Simulation summary

one He atom on free-standing monolayer 1H-MoS2 with two S vacancies, one in each face and as close as they can be was studied in HSE06-D3(BJ) on r²SCAN+rVV10 geometries (remark: r2SCAN+rVV10 missed its lab check on the few such cases measured; bonds of the sheet break open; partly strain, at r2SCAN+rVV10's lattice constant), where its energy relative to the free gas (at the transition state for passing through) equals 3.96 eV and its barrier to pass through the sheet from its physisorption well equals 4.00 eV.
Within RPBE-D3(0) on r²SCAN+rVV10 geometries, one N2 molecule on free-standing monolayer 1H-MoS2 with one Mo vacancy (remark: r2SCAN+rVV10 missed its lab check on the few such cases measured; the gas bonds to the opening on its way, and may stay there; partly strain, at r2SCAN+rVV10's lattice constant) is found to have an energy relative to the free gas (at the transition state for passing through) of 3.76 eV and a barrier to pass through the sheet from its physisorption well of 3.86 eV.
Within r²SCAN+rVV10, one Ar atom on free-standing monolayer h-BN with a four-atom hole (one N and its three neighbours) whose 6 rim atoms each carry one H (remark: r2SCAN+rVV10 missed its lab check on the few such cases measured) is found to have an energy relative to the free gas (at the transition state for passing through) of 1.68 eV, an adsorption energy (in its physisorption well, negative if bound) of -0.128 eV and a barrier to pass through the sheet from its physisorption well of 1.81 eV.
Within RPBE-D3(0) on r²SCAN+rVV10 geometries, one H2 molecule on unsupported monolayer h-BN containing a four-vacancy cluster (one N site and its three first neighbors) with substitutional O at its 6 edge sites (remark: r2SCAN+rVV10 missed its lab check on the few such cases measured; partly strain, at r2SCAN+rVV10's lattice constant) is found to have an energy relative to the free gas (at the transition state for passing through) of 0.309 eV and a barrier to pass through the sheet from its physisorption well of 0.39 eV.
Within r²SCAN+rVV10, one He atom on free-standing monolayer 1T-HfS2 with one S vacancy in the upper face (remark: r2SCAN+rVV10 missed its lab check on the few such cases measured) is found to have an energy relative to the free gas (at the transition state for passing through) of 2.27 eV, an adsorption energy (in its physisorption well on the upper side, negative if bound) of -0.021 eV and a barrier to pass through the sheet from its physisorption well on the upper side of 2.29 eV.
one xenon atom on suspended defect-free graphene was studied in r²SCAN+rVV10 (remark: r2SCAN+rVV10 missed its lab check on the few such cases measured; bonds of the sheet break open), where its energy relative to the free gas (at the transition state for passing through) equals 20.22 eV and its barrier to pass through the sheet from its physisorption well equals 20.37 eV.
one NH3 molecule on free-standing graphene with a six-atom hole (one ring) was studied in RPBE-D3(0) on r²SCAN+rVV10 geometries (remark: r2SCAN+rVV10 missed its lab check on the few such cases measured; one such state, which may not be the lowest), where its energy relative to the free gas (dissociated and chemisorbed) equals -8.12 eV.
Within r²SCAN+rVV10, one Ar atom on free-standing monolayer 1H-WS2 with two S vacancies, one in each face and as close as they can be (remark: r2SCAN+rVV10 missed its lab check on the few such cases measured; bonds of the sheet break open; new bonds form within the sheet; an electronic state is unsure) is found to have an energy relative to the free gas (at the transition state for passing through) of 7.79 eV and a barrier to pass through the sheet from its physisorption well of 7.94 eV.